Calculations on VRu2Ga (Fm-3m) with v2-sregTM yield a density of states within about 0.2 eV of the Fermi level of 0.160 states/eV per atom and a mean Fermi velocity of 3.991 10⁵ m/s.